Computed values

With DFT-r2SCAN, we obtain for Ga-doped wurtzite Zn$_{0.67}$Mg$_{0.33}$O with Ga on 4.17% of cation sites and charge-compensating vacancies on 2.08% of cation sites (stress-free, one Zn$_{29}$Mg$_{16}$Ga$_{2}$O$_{48}$ SQS, homogeneous ferroelectric reversal along the path through the layered-hexagonal nonpolar reference) (remark: not checked against measurements) a polarisation switching barrier of 46.4 meV per formula unit and an energy of the switched state referenced to the as-built state, dopants staying on the same sites of -1.6 meV per formula unit.
Calculations on the vacancy–Si complex (VGa–SiGa) in wurtzite GaN (lowest-energy configuration for each charge state) with DFT-r2SCAN (remark: not checked against measurements) yield a P$_{min}$ (q = -2, E$_{F}$ at VBM), lowest principal value of the elastic dipole tensor P$_{ij}$ (P > 0 for expansion) of -6.0 eV, an elastic dipole tensor, middle principal component, q = -2, E$_{F}$ at VBM, positive if the defect expands the lattice of -2.4 eV and a most positive principal value of the elastic dipole tensor for charge state -2, Fermi level pinned at the VBM (positive for an expansive defect) of -1.9 eV.
Calculations on chd adsorbed on Mo/Si-terminated tetragonal MoSi2(110) (chd: 1,3-cyclohexadiene) with optB88-vdW//rev-vdW-DF2 (remark: the same calculation in rev-vdW-DF2 missed its lab check) yield an adsorption energy, with more negative values meaning stronger binding of -1.83 eV and an E$_{f}$ (vs. CH$_{4}$(g), H$_{2}$(g)) of 4.67 eV.
Calculations on the reaction Mo(C6H6)2* + O* → Mo(cyclo[CCHCHCHCHCH])(C6H6)* + OH* on Mo(111) with RPBE//rev-vdW-DF2 (remark: this method puts whole depositions too far uphill; an adsorbate's ring lies on the surface, and has nearly left its metal) yield a reaction energy for separately adsorbed reactants and products of -2.52 eV.